DFT results

Si on In's site in zinc-blende InP (F-43m) (charge +1, atom: P with 1 Si at 2.30 Å and 3 In at 2.62 to 2.63 Å, 2.3 Å from the defect) was studied in DFT (r2SCAN), where its ground-state q_Bader(P) equals -1.04 e and its change in P Bader charge relative to the perfect crystal equals -0.22 e.